First-principles data

InTlSe₂ (R3̄m, rhombohedral) by r2SCAN -> static εr 40
YBiTe3 (R-3m), temperature: 600, bands: hse06, carriers: holes, doping: 19 by strained cells' stresses (r²SCAN+rVV10) -> P-wave modulus (AMSET input) 49 GPa
BaSrTi2O6 (P4/mmm) by r2SCAN -> ΔHf -3.4 eV per atom
Sr4Sb2Te (I-42d), temperature: 300, bands: hse06, carriers: electrons, doping: 19 by strained cells' levels (r²SCAN, without spin-orbit coupling) -> electron deformation potential 2.2 eV